Simulation summary

| Compound | Case | Theory | Remark | Result |
|---|---|---|---|---|
| H-covered Si(001)-2×1 with rebonded SB steps | reaction SnH4(g) + H* → SnH3* + H2(g) (exchange with a surface group; the two bonds swap partners) at a surface Si atom that is rebonded to a step, 4.73 nm² cell | transition-state theory on HSE06-D3(BJ)//r²SCAN+rVV10 with a ωB97M-V cluster correction | not checked against measurements; a lower path may exist | log10 of the rate in s⁻¹ per unoccupied site for gas-phase reactant at 1 Torr crossing the barrier at 400 °C -13.7; log10 of the rate in s⁻¹ per unoccupied site for gas-phase reactant at 1 Torr crossing the barrier at 600 °C -9.7; log10 of the rate in s⁻¹ per unoccupied site for gas-phase reactant at 1 Torr crossing the barrier at 800 °C -7.1; log10 of the rate in s⁻¹ per unoccupied site for gas-phase reactant at 1 Torr crossing the barrier at 1000 °C -5.3; lg(k/s⁻¹), adsorbed state → TS, at 400 °C -6.6; lg(k/s⁻¹), adsorbed state → TS, at 600 °C -2.2 |
| 4H-SiC(0001) covered with H | reaction AlCH3(g) + H* → AlH(CH3)* (insertion in a surface bond) at a surface Si atom, 0.98 nm² surface cell | transition-state theory on RPBE//r²SCAN+rVV10 | not checked against measurements | log10 of the rate in s⁻¹ per unoccupied site for gas-phase reactant at 1 Torr crossing the barrier at 1100 °C -0.4; log10 of the rate in s⁻¹ per unoccupied site for gas-phase reactant at 1 Torr crossing the barrier at 1350 °C 0.2; log10 of the rate in s⁻¹ per unoccupied site for gas-phase reactant at 1 Torr crossing the barrier at 1600 °C 0.6 |
| hydroxylated α-cristobalite SiO₂(101) (4.9 OH/nm², single silanols) | etch step (*O)2SiF2 + CHF3(g) → (*O)SiF3 + *OCHF2 (CHF3 breaking the Si-O back bond; once the site has reacted with 1 HF), 1.63 nm² surface cell | transition-state theory on r²SCAN+rVV10 | this method missed its lab check on barriers | log10 of the forward rate per vacant site (s⁻¹) from the gas at a reactant partial pressure of 1 Torr and 25 °C -32.9; log10 of the forward rate per vacant site (s⁻¹) from the gas at a reactant partial pressure of 1 Torr and 250 °C -18.2; log10 of the forward rate per vacant site (s⁻¹) from the gas at a reactant partial pressure of 1 Torr and 600 °C -10.2; log₁₀[k(25 °C)/s⁻¹] for reaction from the adsorbed complex -26.6; log₁₀[k(250 °C)/s⁻¹] for reaction from the adsorbed complex -10.2; log₁₀[k(600 °C)/s⁻¹] for reaction from the adsorbed complex -1.5 |
| α-AlF₃(01-12) at its fivefold-coordinated site | ligand transfer F* + SiCl4 → Cl* + SiFCl3, which hands Cl to a top Al atom (originally bonded to 5 F), 1.92 nm² surface cell | transition-state theory on RPBE//r²SCAN+rVV10 | r2SCAN+rVV10 missed its lab check on barriers; the products lie above the transition state; this method's largest rise lies between other states | base-10 logarithm of the forward rate per unoccupied site in s⁻¹, from the gas at 1 Torr, 150 °C -10.5; base-10 logarithm of the forward rate per unoccupied site in s⁻¹, from the gas at 1 Torr, 250 °C -8.4; base-10 logarithm of the forward rate per unoccupied site in s⁻¹, from the gas at 1 Torr, 350 °C -7.0 |